Formula	Symmetry	Functional	Result
K2LiMoO3F3	R3	r²SCAN	calculated band gap 4.34 eV
CaHgGe	P63/mmc	PET-MAD-S 1.6 (machine-learned potential)	formation energy -0.50 eV/atom
Zr3Au2In	P4/mmm	r2SCAN-L	density of states within about 0.2 eV of the Fermi level 0.915 states/eV per atom
Ba3SiO	Pm-3m	MACE-MPA-0 (machine-learned potential)	longitudinal speed of sound in a polycrystal 3.919 km/s; transverse speed of sound in a polycrystal 2.161 km/s; elastic Debye temperature 228.0 K